{"compound": "orthorhombic BiCoO3 (bismuth cobaltite)", "space_group": "Pnma", "system": "(100) slab, t_film = 10.9 Å", "method": "LDA", "ionization potential [eV]": 5.07}
{"compound": "monoclinic As1 Ga4 N1 P2 (010) surface", "space_group": "Cm", "system": "t_film = 7.4 Å", "method": "r2SCAN+D4", "remark": "doubtful: it includes the strain energy of another functional's geometry", "surface energy [J/m2]": 0.85}
{"compound": "CdSnPAs", "space_group": "I212121", "method": "optB88-vdW", "calculated gap between filled and empty levels [eV]": 0.079}
{"compound": "rhombohedral H1 Hf1 I1 Te1", "space_group": "R3m", "method": "HISS+SOC", "calculated band gap [eV]": 1.96}
{"compound": "tetragonal As1 Bi3 Sb4 U4", "space_group": "I-42m", "method": "PET-OMat-S (machine-learned potential)", "formation energy [eV/atom]": -0.16}
{"compound": "wurtzite-stannite Cu2HgSiS4", "system": "point defect As(Hg), site fraction 1/4", "method": "PBEsol", "net spin moment of the cell [μB]": 1, "largest spin moment on one atom [μB]": 0.301}
{"compound": "monoclinic Hf2 Ni2 Si3 Zr1", "space_group": "C2/m", "system": "point defect Ga(Si) (next to 1 Hf, 3 Ni, 1 Si and 4 Zr), dopant: Ga, 16.7%", "method": "r2SCAN", "lattice constant a [Å]": 9.801, "lattice constant b [Å]": 3.862, "lattice constant c [Å]": 13.02, "mean distance from the doped site to its 9 nearest neighbours [Å]": 2.670, "change in volume per atom [%]": 1.207}
{"compound": "Ni2CuSb", "space_group": "Fm-3m", "system": "(110) surface, 6.3 Å film", "method": "r2SCAN+rVV10", "surface energy [J/m2]": 1.41}
{"compound": "tetragonal Ge2 Mo1 Si4 W2 (110) surface", "space_group": "I4mm", "system": "t_film = 4.6 Å", "method": "r2SCAN", "density of states within about 0.2 eV of the Fermi level [states/eV per atom]": 0.650}
{"compound": "trigonal Al1 N4 Nb1 W2 (11-20) surface", "space_group": "P3m1", "system": "t_film = 4.5 Å", "method": "r2SCAN", "electron affinity [eV]": 3.30}
{"compound": "rhombohedral Co8 Sc1 Zr3", "space_group": "R3m", "system": "point defect Lu(Sc), site fraction 1/4", "method": "r2SCAN+SOC", "density of states within about 0.4 eV of the Fermi level [states/eV per atom]": 1.209}
{"compound": "hexagonal Ag7 Pd1 Pt1", "space_group": "P-6", "method": "PBEsol", "formation energy [eV/atom]": 0.03}